Calculated properties

Compound & Space group & System & Method & Remark & Result \\
\hline
Sn$_{2}$SeTe & - & 2D sheet, in-plane ε$_{xx}$ = ε$_{yy}$ = +1% & hybrid DFT (HSE06) & - & EA 3.26 eV \\
Ag2CdSiS2Se2 & C2 & -0.8% biaxial strain in the (001) plane & mBJ & - & orientationally averaged effective hole mass (harmonic average) 1.257 m_e \\
LaScO$_{3}$ & Imma & constrained to the LaYO$_{3}$ lattice & DFT (r2SCAN) & - & bulk elastic modulus 81 GPa \\
Ag$_{2}$PdSn & P3m1 & - & PET-OMat-S (machine-learned potential) & without LO-TO splitting & ω$_{max}$(Γ) 185 1/cm \\